DFT results

r2SCAN on HSE06 geometries predicts that the V_{B}-N_{B} complex in h-boron nitride (space group P63/mmc, no. 194) (at the measured lattice, charge 0, spin 1/2, about Cs symmetry, nucleus: B with 3 N at 1.40 to 1.46 Å, 2.84 Å from the atom with the most spin) (remark: in a test radical the isotropic part was over 25% off the all-electron value) has an isotropic ¹¹B hyperfine coupling constant of -11.9 MHz and a ¹¹B anisotropic hyperfine constant b (A∥ = a + 2b) of 2.68 MHz.